Simulation summary

- Si adatom on Ru(0001) precovered with 11.8 F atoms per nm², slab area 1.02 × 10⁻¹⁴ cm² per cell: optB88-vdW//rev-vdW-DF2 (remark: the same calculation in rev-vdW-DF2 missed its lab check on clean surfaces) reaction energy of formation from gaseous SiH4 and gaseous H2 -0.16 eV, ΔE_ads relative to the clean surface (positive = weaker adsorption) 0.97 eV
- fluorine-on-oxygen substitutional defect in InGaZnO4 (amorphous), O site, original bond lengths 1.83 Å (Ga) and 2.11, 2.18, 2.27 Å (In), Fermi energy at the CBM, relative to ½F2 and ½O2: HISS (remark: a learned potential made the glass; not checked against measurements; one site in one model; includes a lasting rearrangement of the glass) ΔEf (charge -1) 0.91 eV
- Mo(cyclo[CCHCHCHCHCH])(ads) on molybdenum (321): rev-vdW-DF2 (remark: this method missed its lab check) E_f [reference phases: Mo(s), CH4(g), H2(g)] 4.68 eV
- CF2 adsorbed on Rh(111): optB88-vdW//rev-vdW-DF2 (remark: the same calculation in rev-vdW-DF2 missed its lab check) formation energy referenced to gas-phase HF, CH4 and H2 1.83 eV